First-principles data

* CaAu2Cd (space group Fm-3m), (110) surface, 4.9 Å film: GGA-PBEsol (remark: doubtful) density of states within about 0.2 eV of the Fermi level 0.347 states/eV per atom
* zinc-blende ZnS (space group F$\bar{4}$3m, No. 216), neutral vacant zinc site (Va$_{\mathrm{Zn}}$), 32-atom cell: GGA-PBEsol mean outward shift of the defect site's first shell of neighbours -0.081 Å, largest shift of a host atom 0.081 Å
* Mo$_2$SBr$_2$ (space group Cmcm, No. 63), neutral bromine-on-sulfur antisite (Br$_{\mathrm{S}}$) (6-fold site), 30-atom cell: r²SCAN+rVV10 mean outward shift of the defect site's first shell of neighbours 0.095 Å, largest shift of a host atom 0.148 Å
* Pb2SeSO6 (space group Pm): DFT-LDA energy of formation -1.45 eV per atom
* NbW2MoSe8 (space group Pmm2), neutral Se-on-W antisite (site 1 of 2), 24-atom cell, from the pure elements: PBE+D3(BJ) defect formation energy 4.39 eV
* O3-NaTiO$_2$ (space group R$\bar{3}$m, No. 166), zirconium dopant on a titanium site (Zr$_{\mathrm{Ti}}$), 1 in 7: DFT-LDA density of states within about 0.4 eV of the Fermi level 0.406 states/eV per atom
* InGa$_2$As$_3$ (space group I$\bar{4}$m2, No. 119): r²SCAN volume 24.6 Å³ per atom
* Si$_7$C (space group P$\bar{4}$3m, No. 215), boron dopant on a silicon site (B$_{\mathrm{Si}}$) (next to 1 C), 1 in 28: GGA-PBEsol (remark: doubtful) density of states within about 0.4 eV of the Fermi level 0.170 states/eV per atom
* rock-salt HfN (space group Fm-3m), (001) surface, 9.0 Å film: GGA-PBEsol mean distance to the nearest neighbour 2.177 Å, distance between the film's outermost nuclei 6.827 Å, shortest distance between two atoms 2.102 Å
* MgAg (10$\bar{1}$0) surface (space group R$\bar{3}$m, No. 166), 4.3 Å film: DFT-LDA (remark: doubtful) density of states within about 0.2 eV of the Fermi level 0.459 states/eV per atom
* SnSiGe$_2$ (1 0 0) surface (space group C2/m, No. 12), 6.8 Å film, hydrogen-capped: GGA-PBE surface energy relative to the bulk and H2 molecules 0.249 J/m²
* Si11C (space group Cm), neutral Si vacancy (site 2 of 11), 36-atom cell: r²SCAN mean outward shift of the defect site's first shell of neighbours -0.284 Å, largest shift of a host atom 0.574 Å
* FeNiCl$_4$ (space group C2/m, No. 12): DFT-LDA net moment 1.00 μB per atom
* Al5P3N2 (space group R3m), (11-20) surface, 7.2 Å film: r²SCAN electron affinity 3.76 eV
* Sb4Se3Te3 (space group Pm), sheet, 2 layers: HSE06@PBE calculated band gap 0.75 eV [experiment: bulk Sb2Se1.5Te1.5 (alloy): optical gap = 0.09 eV (optical properties)]
* YGaO$_3$ (0 0 1) surface (space group C2/m, No. 12), 6.0 Å film: GGA-PBEsol mean distance to the nearest neighbour 1.897 Å, distance between the film's outermost nuclei 4.788 Å, shortest distance between two atoms 1.781 Å
* NaLiSb2Se4 (space group Cm), (010) surface, 8.6 Å film: HSE06@PBE calculated band gap 0.75 eV
* Cr$_3$Ir (space group Pm$\bar{3}$n, No. 223): GGA-PBE (remark: doubtful) density of states within about 0.4 eV of the Fermi level 1.422 states/eV per atom
* Cu$_2$GaBSe$_4$ (space group I$\bar{4}$, No. 82): DFT-LDA lattice constant a 5.337 Å, lattice constant c 10.38 Å, density 5.880 g/cm³, mean distance to the nearest neighbour 2.181 Å, shortest distance between two atoms 2.065 Å
* MgMn$_4$O$_6$ (space group P$\bar{1}$, No. 2), neutral fluorine interstitial defect (F$_{\mathrm{i}}$), 33-atom cell, from the pure elements: DFT-LDA (remark: doubtful: it includes the strain energy of another functional's geometry) defect formation energy -2.93 eV
* Cs2PtCl6 (space group Fm-3m), neutral Pt vacancy, 36-atom cell: HSE06@PBE calculated gap between filled and empty levels 1.888 eV
* SnBiSbTe$_4$ (space group R3m, No. 160): r²SCAN+rVV10 volume 33.3 Å³ per atom
* SrSi2 (space group P4132), (001) surface, 9.8 Å film: AM05 work function 3.18 eV
* BiSb$_3$Se$_2$Te$_4$ (space group Pm, No. 6), 2D form, 2 layers: rev-vdW-DF2 (remark: doubtful) ionization potential 3.68 eV